DFT results

At the the study of a defect (r²SCAN, against HSE06's band edges) level, interstitial Cu in Mg9Si5 (space group P63/m) shows a defect formation energy E_f (EF at midgap, most favorable chemical potentials) of 0.59 eV and an interstitial formation energy at mid-gap (elemental reference) of 0.31 eV.
According to the study of a defect (r²SCAN, against HSE06's band edges), the sulfur interstitial (S_i) in GeSi3 (space group P-4m2, #115) has a defect formation energy E_f (EF at midgap, most favorable chemical potentials) of 2.79 eV and an interstitial formation energy at mid-gap (elemental reference) of 1.65 eV.
According to the study of a defect (r²SCAN, against HSE06's band edges), a cobalt-on-copper substitution (CoCu) in Cu6Zn3Sn3Se4S8 (space group Cm, #8) has a defect formation energy E_f (EF at midgap, most favorable chemical potentials) of 0.30 eV.
At the the study of a defect (r²SCAN, against HSE06's band edges) level, a silicon-on-selenium substitution (SiSe) in Al2GeSe (space group I-42d, #122) shows a defect formation energy E_f (EF at midgap, most favorable chemical potentials) of 1.46 eV.
According to the study of a defect (r²SCAN+rVV10, against HSE06's band edges, with one trapped carrier's self-interaction removed), an indium-on-silicon substitution (InSi) in SiTeS (space group P2_1/c, #14) has a defect formation energy E_f (EF at midgap, most favorable chemical potentials) of 1.10 eV.
According to the study of a defect (r²SCAN+rVV10, against HSE06's band edges), Al on Ge's site in monoclinic GeP (space group C2/m) has a defect formation energy E_f (EF at midgap, most favorable chemical potentials) of 0.50 eV.
According to the study of a defect (r²SCAN, against HSE06's band edges), the hydrogen interstitial (H_i) in orthorhombic Y2W3O12 (space group Pbcn, #60) has a defect formation energy E_f (EF at midgap, most favorable chemical potentials) of 0.85 eV.
According to the study of a defect (r²SCAN+rVV10, against HSE06's band edges), a nickel-on-arsenic substitution (NiAs) in TlAgPbAs2S5 (space group P-1, #2) has a defect formation energy E_f (EF at midgap, most favorable chemical potentials) of 1.30 eV.
At the the study of a defect (r²SCAN+rVV10, against HSE06's band edges) level, Lu on Zr's site in 1T-ZrS2 (space group P-3m1) shows a defect formation energy E_f (EF at midgap, most favorable chemical potentials) of 0.62 eV.
According to the study of a defect (r²SCAN, against HSE06's band edges), a selenium-on-nitrogen substitution (SeN) in MoN2 (space group P-6m2, #187) has a defect formation energy E_f (EF at midgap, most favorable chemical potentials) of 5.30 eV.
According to the study of a defect (r²SCAN, against HSE06's band edges), an indium-on-germanium substitution (InGe) in Cu2GeO3 (space group Cc, #9) has a defect formation energy E_f (EF at midgap, most favorable chemical potentials) of 0.67 eV.
At the the study of a defect (r²SCAN+rVV10, against HSE06's band edges) level, the silver interstitial (Ag_i) in MgCdZn2Se4 (space group I-42m, #121) shows a defect formation energy E_f (EF at midgap, most favorable chemical potentials) of 1.23 eV and an interstitial formation energy at mid-gap (elemental reference) of 1.23 eV.
According to the study of a defect (r²SCAN, against HSE06's band edges), interstitial N in La6WO12 (space group R-3) has a defect formation energy E_f (EF at midgap, most favorable chemical potentials) of 4.13 eV and an interstitial formation energy at mid-gap (elemental reference) of 3.10 eV.
At the the study of a defect (r²SCAN+rVV10, against HSE06's band edges, with one trapped carrier's self-interaction removed) level, a germanium-on-tellurium substitution (GeTe) in Cd4ZnTe5 (space group R3m, #160) shows a defect formation energy E_f (EF at midgap, most favorable chemical potentials) of 1.94 eV.
At the the study of a defect (r²SCAN+rVV10, against HSE06's band edges) level, a vanadium-on-copper substitution in Cu2InAlTe4 (space group I-4, #82) shows a defect formation energy E_f (EF at midgap, most favorable chemical potentials) of 1.61 eV.
At the the study of a defect (r²SCAN, against HSE06's band edges) level, the iron interstitial (Fe_i) in Cu2GaAlS4 (space group I-4, #82) shows a defect formation energy E_f (EF at midgap, most favorable chemical potentials) of 2.60 eV and an interstitial formation energy at mid-gap (elemental reference) of 2.60 eV.